At the PBEsol ΔSCF on r2SCAN+rVV10 geometries level, a surface O atom (bonded to 3 Al; 3.0 Å below the adsorbate-free surface's top heavy atom) beside intact adsorbed Si(nPr)Cl3 on amorphous Al$_2$O$_3$ with 7.2 OH groups/nm² (areal coverage of 0.90 per square nanometer) (remark: its lab check passed, but had no case like this; one small patch, and a learned potential made the glass; the surface is metastable, as it has a lower form; at best metastable, as a reacted form is lower; a bond of the surface opens) shows an O 1s core-electron binding energy (CEBE) from the adsorbate-free substrate's vacuum level on a scale anchored to one measured line of 535.67 eV and a binding energy offset of the oxygen 1s photoemission peak from the substrate's own peak of -0.37 eV.
At the r2SCAN ΔSCF on r2SCAN+rVV10 geometries level, a surface O atom (bonded to Si, and to Si of the adsorbate; 0.4 Å below the adsorbate-free surface's top heavy atom) beside the adsorbed product of the step O-Si(OEt)3* + H2O → O-Si(OH)(OEt)2* + EtOH (earlier: Si(OEt)4 binds at O-H and loses OEt as EtOH) on OH-terminated α-cristobalite SiO$_2$(101) bearing 4.9 single Si–OH groups per square nanometer (areal coverage of 0.61 per square nanometer) (remark: its lab check passed, but had no case like this; the product may have lower forms) shows an O 1s core-electron binding energy (CEBE) from the adsorbate-free substrate's vacuum level on a scale anchored to one measured line of 538.09 eV, a binding energy offset of the oxygen 1s photoemission peak from the substrate's own peak of 0.11 eV, an initial-state contribution to the substrate-referenced oxygen 1s binding-energy shift of 0.10 eV and an O 1s final-state shift vs. the substrate line of 0.01 eV.
According to PBEsol ΔSCF on r2SCAN+rVV10 geometries, a surface O atom (bonded to 2 Hf, and to Hf of the adsorbate; 0.7 Å below the adsorbate-free surface's top heavy atom) beside the adsorbed product of the step O-H* + O-Hf(NMe2)3* → (O)2Hf(NMe2)2* + HNMe2 (earlier: Hf(NMe2)4 binds at O-H and loses NMe2 as HNMe2) on surface-hydroxylated m-HfO$_2$($\bar{1}$11) (2.3 OH_t and 2.3 OH_br per nm²) (areal coverage of 0.76 per square nanometer) (remark: its lab check passed, but had no case like this; the product may have lower forms) has an O 1s core-electron binding energy (CEBE) from the adsorbate-free substrate's vacuum level on a scale anchored to one measured line of 534.95 eV and a binding energy offset of the oxygen 1s photoemission peak from the substrate's own peak of -0.40 eV.
According to RPBE ΔSCF on r2SCAN+rVV10 geometries, an O atom (bonded to H and C, and to Ru of the surface; donating an H bond to O) of intact adsorbed BuOH on Ru(0001) surface with a 1/4 ML p(2×2) oxygen adlayer in hcp hollow sites (areal coverage of 0.99 per square nanometer) (remark: its lab check passed, but had no case like this) has an O 1s binding energy (referenced to the Fermi level, calibrated to one measured line) of 532.86 eV.
According to HSE06 ΔSCF on r2SCAN+rVV10 geometries, a surface O atom (bonded to Zr, and to Zr of the adsorbate; accepting an H bond from O; 0.4 Å above the adsorbate-free surface's top heavy atom) beside the adsorbed product of the step O-Zr(NMe2)3* + O3 → O-Zr(NMe2)2(NMeCH2-OOOH)* (earlier: Zr(NMe2)4 binds at O-H and loses NMe2 as HNMe2) on OH-terminated m-ZrO$_2$($\bar{1}$11) (4.5 bridging OH nm⁻²) (areal coverage of 0.75 per square nanometer) (remark: its lab check passed, but had no case like this; the product may have lower forms) has an O 1s core-electron binding energy (CEBE) from the adsorbate-free substrate's vacuum level on a scale anchored to one measured line of 534.40 eV and a binding energy offset of the oxygen 1s photoemission peak from the substrate's own peak of -0.23 eV.
According to HSE06 ΔSCF on r2SCAN+rVV10 geometries, a surface O atom (bonded to Zn and Ga, and to O of the adsorbate; 0.6 Å below the adsorbate-free surface's top heavy atom) beside intact adsorbed O3 on amorphous InGaZnO$_4$ with 6.9 OH groups/nm² (areal coverage of 0.86 per square nanometer) (remark: its lab check passed, but had no case like this; one small patch, and a learned potential made the glass; the surface is metastable, as it has a lower form; a bond of the surface opens; less sure, as electrons probably drifted into a level that the hole pulls down) has an O 1s core-electron binding energy (CEBE) from the adsorbate-free substrate's vacuum level on a scale anchored to one measured line of 537.07 eV and a binding energy offset of the oxygen 1s photoemission peak from the substrate's own peak of 2.53 eV.